Q: What does B3LYP-D4/C-PCM with no outer waters give for [Zn(C₅H₁₀NO₂S)(H₂O)₃]⁺ in aqueous solution (octahedral, singlet, ligand bound by 1 amine N, 1 carboxyl O and 1 thioether S; ligand, in any protonation state: L-methioninate)?
A: The r(Zn–O_carboxyl) is 2.097 Å, the length of the bond between Zn and the amine N of the ligand is 2.107 Å, the bond length from Zn to the ligand's thioether S is 2.558 Å, the min. Zn–water bond length is 2.149 Å and the greatest zinc–oxygen bond length to an aqua ligand is 2.191 Å.